Calculated properties

* Hf1 O4 Zr1 (Cmmm, no. 65): LAK (remark: doubtful: it includes the strain energy of another functional's geometry) energy relative to the R-3m structure -58.80 meV/atom
* Hf1 S5 Se1 Sn2, 2D slab, +1.2% biaxial strain in its plane: WC (remark: doubtful) electron affinity 5.69 eV